At the r2SCAN ΔSCF level, the vacancy–Zr complex (V_O–Zr_Hf) in baddeleyite-type HfO₂ (charge -2, on the O site with 4 Hf at 2.14 to 2.25 Å, atom: Hf with 6 O at 2.11 to 2.24 Å, 2.0 Å from the defect) (remark: such values missed their lab check, which had only other elements; the ground state's spin is unsure; the frozen core may make Hf's shifts 10 to 20% too large) shows an initial-state contribution to the Hf 4f core-level shift relative to the perfect crystal of -1.00 eV.